Simulation summary

Task: estimate the HSE06 hybrid DFT result for oxygen vacancy with incorporated nitrogen near the interface between amorphous ZrO2 and the amorphous Al2O3 beneath it (a-Al2O3 side of interface 1, d = 0.1 Å) (remark: one site in one model; this method missed its lab check).
Answer: Fermi level above the amorphous ZrO2 VBM at which charge states +2 and 0 have equal formation energy 1.94 eV and Fermi level above the amorphous ZrO2 VBM at which charge states 0 and -1 have equal formation energy 2.33 eV